First-principles data

r²SCAN+rVV10 predicts that MoO2Cl2 adsorbed on a full inhibitor layer of 1,3-dimethylimidazol-2-ylidene (bound by IMe → C5H7N2* + ½ H2; 3.4 per nm²) on bare TiN(100) (1.78 nm² cell) (remark: its electronic state is in doubt) has a shortest Mo–N distance between the molecule and the surface (Mo in the molecule, N in the surface) of 2.14 Å, a shortest O–Ti distance between the molecule and the surface (O in the molecule, Ti in the surface) of 1.89 Å, a height of the precursor's Mo relative to the undisturbed layer's topmost non-H atom of -2.5 Å and a net charge of the adsorbed molecule by Bader charge analysis of -1.65 e.